1. CHCHCHO* → CHCHCH* + O* on Cu(111): r2SCAN+rVV10//rev-vdW-DF2 (remark: not checked against measurements) reaction energy with each species adsorbed separately 0.30 eV
2. reaction C6H6* → cyclo[CCHCHCHCHCH]* + H* on Si-terminated tetragonal MoSi2(112) precovered with 16.9 Si per nm², slab cell with a surface area of 1.24 nm²: optB88-vdW//rev-vdW-DF2 (remark: not checked against measurements; the surface itself rearranges; the layer rearranges into a lower form than its reference; the layer has a lower arrangement that the search missed) reaction energy with each species adsorbed separately -0.80 eV
3. elementary step cyclo[CH2CH2CHCHCH]* → c-C5H6* + H* on the silicon-terminated Mo3Si(110) surface: rev-vdW-DF2 (remark: not checked against measurements) reaction energy with each species adsorbed separately 0.28 eV
4. amorphous fluorinated silicon oxide (SiOF) with 7 at.% fluorine (simulation cell Si36F8O68), reaction Si-O + H2 → Si-H + H-O of one molecule with one Si-O bond, minimum over the sampled bonds of this type: rev-vdW-DF2 on r2SCAN+rVV10 geometries (remark: the same calculation in r2SCAN+rVV10 missed its lab check on reaction energies; the glass is a bond-switching model) reaction energy ΔE referenced to the isolated molecule and the bare glass, negative if favorable 0.66 eV